Compound; Theory; Remark; Ideal work of separation [J/m^2]
cubic BaMoO3 (100)/tetragonal ZnSb2O6 (100) junction; r2SCAN+rVV10; this method failed a lab check: work of separation; 2.83